## TaPd (space group #123), (110) slab, thickness t = 3.9 Å
HSE06 results
work function: 4.1 eV

## Ta2NbW3 (space group #65), neutral W on the Ta site (site 2 of 3), 36 atoms/cell
r2SCAN+SOC results
density of states within about 0.4 eV of the Fermi energy: 0.682 states/eV per atom

## CsPbIBr2 (space group #36)
PET-OMAD-S (machine-learned potential) results
bulk modulus B_0: 15 GPa

## GeS2 (space group #7), Mo-on-Ge substitution (site 5 of 6), 1 of 12 replaced
PBEsol results
remark: doubtful: a label or description may not fit the structure that was computed
average distance from the dopant site to its 4 nearest neighbors: 2.323 Å

## ScPt2 (space group #70), Zn-on-Pt substitution (next to 6 Pt and 6 Sc), 1 of 16 replaced
r2SCAN results
lattice parameter along the a axis: 5.629 Å
b: 5.629 Å
length of lattice vector c: 24.70 Å
average distance from the dopant site to its 12 nearest neighbors: 2.848 Å
relative change in mean atomic volume: -0.008 %

## Hf5TiC6 (space group #164), neutral B interstitial, 36 atoms/cell
PBEsol results
density of states within about 0.4 eV of the Fermi energy: 0.203 states/eV per atom

## Sr3PdCu, (010) surface slab, film thickness ~8 Å, plane indexed on the ordered lattice, Ba replacing the outermost Sr atoms
PBEsol results
density of states within about 0.2 eV of the Fermi energy: 0.769 states/eV per atom

## Ti2CrIr (space group #225)
PBEsol results
density of states within about 0.4 eV of the Fermi energy: 0.889 states/eV per atom
degree of spin polarisation around E_F: -33.23 %
highest spin magnetic moment among all atomic sites: 0.761 μ_B